First-principles data

At the PBEsol level, ZnCu2I3Cl (space group Cm, No. 8) shows a B0 of 29 GPa. At the r2SCAN level, Al2IrRu3Ti2 (space group P4/mmm, No. 123) shows an average DOS within approximately ±0.2 eV of the Fermi level of 0.281 states/eV per atom.